## monoclinic Pt<sub>3</sub>Fe<sub>2</sub>VTi<sub>6</sub>N<sub>3</sub> (C2/m, #12)
r2SCAN results
avg. distance from V to its 2 NNs: 1.969 Å
avg. distance from Fe to its 2 NNs: 1.886 Å